Calculated properties

compound  case  method  remark  log₁₀ of the forward rate constant kf (s⁻¹) at 200 °C  log₁₀ of the forward rate constant kf (s⁻¹) at 300 °C  log₁₀ of the forward rate constant kf (s⁻¹) at 400 °C  lg(k_rev/s⁻¹) at 300 °C, site-normalised, unit coverages
CH3CH2OH(ads) → CH2CH2OH(ads) + H(ads) on MeCp-covered Rh(111) (1.9 MeCp/nm²)  1.57 nm² cell  harmonic transition-state theory on rev-vdW-DF2  this method missed its lab check on clean surfaces' barriers  5.6  6.7  7.5  7.1
HCHO* → CH2* + O* on Ru(0001) precovered with 2.0 CH2CHCHCH2/nm²  1.02 nm² cell  harmonic transition-state theory on r²SCAN+rVV10//rev-vdW-DF2  the same calculation in rev-vdW-DF2 missed its lab check on clean surfaces' barriers  2.4  4.3  5.7  -4.7
the reaction N2H4* → NH2NH* + H* on Ir(111) precovered with 2.9 PF3 per nm²  1.03 nm² cell  harmonic transition-state theory on RPBE//rev-vdW-DF2  -  5.6  6.8  7.7  5.3